First-principles data

| compound | space group | system | method | result | experimental value |
|---|---|---|---|---|---|
| Ir$_2$PdTa$_3$ | P4/mmm, No. 123 | - | DFT-PBEsol | C33 451.1 GPa; C44 142.3 GPa; ν$_H$ 0.317; longitudinal sound velocity v$_l$ (polycrystalline) 4.795 km/s; shear sound speed (polycrystalline) 2.484 km/s; elastic-constant Debye temperature T$_D$ 330.7 K | - |
| greenockite (CdS) | - | - | DFT-PBEsol | C33 96.37 GPa; C44 15.18 GPa; ν$_H$ 0.371; longitudinal sound velocity v$_l$ (polycrystalline) 4.191 km/s; shear sound speed (polycrystalline) 1.895 km/s; elastic-constant Debye temperature T$_D$ 218.7 K | C33 = 93.7 GPa (300 K), C44 = 15.04 GPa (wurtzite), Poisson's ratio = 0.38 (hexagonal, polycrystal, 293 K), longitudinal speed of sound = 4.24 km/s (wurtzite), transverse speed of sound = 1800 m/s (hexagonal, class 6mm, piezoelectrically stiffened shear mode v4D), Debye temperature = 219 K (wurtzite, 0 K) |
| Nb$_2$SrO$_6$ | P-31m, No. 162 | - | DFT-PBEsol | C33 96.77 GPa; C44 37.63 GPa; ν$_H$ 0.316; longitudinal sound velocity v$_l$ (polycrystalline) 5.729 km/s; shear sound speed (polycrystalline) 2.974 km/s; elastic-constant Debye temperature T$_D$ 409.0 K | - |
| W2Mn4GeSi | P4/mmm | - | DFT-HSE06 | C33 534.5 GPa; C44 106.1 GPa; ν$_H$ 0.286; longitudinal sound velocity v$_l$ (polycrystalline) 6.340 km/s; shear sound speed (polycrystalline) 3.469 km/s; elastic-constant Debye temperature T$_D$ 501.0 K | - |
| Al$_4$NiCoRu$_2$ | P4mm, No. 99 | at the lattice parameters of Ru$_2$PtNiAl$_4$ | DFT-r2SCAN | C33 301.6 GPa; C44 105.7 GPa; ν$_H$ 0.235; longitudinal sound velocity v$_l$ (polycrystalline) 6.542 km/s; shear sound speed (polycrystalline) 3.848 km/s; elastic-constant Debye temperature T$_D$ 537.6 K | - |
| Hf3Co4Al | R-3m | on the lattice of Hf3Ru4Al | DFT-r2SCAN | C33 229.9 GPa; C44 73.45 GPa; largest atomic spin magnetic moment 1.329 μB; ν$_H$ 0.221; longitudinal sound velocity v$_l$ (polycrystalline) 4.609 km/s; shear sound speed (polycrystalline) 2.760 km/s | - |
| BeZn$_3$N$_2$O | P4/mmm, No. 123 | - | DFT-PBEsol | C33 267.0 GPa; C44 30.69 GPa; ν$_H$ 0.368; longitudinal sound velocity v$_l$ (polycrystalline) 5.994 km/s; shear sound speed (polycrystalline) 2.742 km/s; elastic-constant Debye temperature T$_D$ 426.7 K | - |
| Sn$_2$IrRhBa | I-4m2, No. 119 | - | DFT-HSE06 | C33 81.15 GPa; C44 47.95 GPa; ν$_H$ 0.244; longitudinal sound velocity v$_l$ (polycrystalline) 3.735 km/s; shear sound speed (polycrystalline) 2.173 km/s; elastic-constant Debye temperature T$_D$ 249.2 K | - |